Calculated properties

r2SCAN+rVV10 gives KNa$_{2}$PS$_{4}$ [I$\bar{4}$2m, #121] a cell volume per atom of 24.4 A^3/atom.
r2SCAN+rVV10 predicts that Ra3InS4Cl [I4/mcm] has a cell volume per atom of 29.8 A^3/atom.
r2SCAN meta-GGA gives MgCu$_{3}$Zn$_{3}$ [P6$_{3}$/m, #176] a cell volume per atom of 13.3 A^3/atom.
r2SCAN meta-GGA gives Ca$_{3}$PaN$_{4}$ [P2/c, #13] a cell volume per atom of 15.2 A^3/atom.
r2SCAN+rVV10 gives Ca$_{3}$PdBi$_{3}$ [C2/m, #12] a cell volume per atom of 28.5 A^3/atom.
r2SCAN meta-GGA predicts that Ca$_{8}$Au$_{2}$Ga [Cm, #8] has a cell volume per atom of 31.9 A^3/atom.
r2SCAN meta-GGA predicts that Sr$_{6}$InGa [I4/mmm, #139] has a cell volume per atom of 43.5 A^3/atom.
r2SCAN meta-GGA gives RuGa$_{2}$Al$_{6}$ [P$\bar{6}$2m, #189] a cell volume per atom of 15.8 A^3/atom.
r2SCAN meta-GGA predicts that ZnRhF$_{6}$ [R$\bar{3}$, #148] has a cell volume per atom of 12.2 A^3/atom.
r2SCAN meta-GGA predicts that Ta$_{2}$Cr$_{4}$Zn$_{3}$C$_{3}$ [C2/c, #15] has a cell volume per atom of 11.9 A^3/atom.
r2SCAN meta-GGA predicts that Ti3InN [Pm-3m] has a cell volume per atom of 14.8 A^3/atom.
r2SCAN+rVV10 predicts that CsTlCl$_{2}$ [R$\bar{3}$m, #166] has a cell volume per atom of 36.5 A^3/atom.